r2SCAN run on Y3ScZn2 [#123] finished: mean Bader basin volume (Y) = 20.6 Å³, mean Bader basin volume (Sc) = 28.4 Å³, mean Bader basin volume (Zn) = 28.7 Å³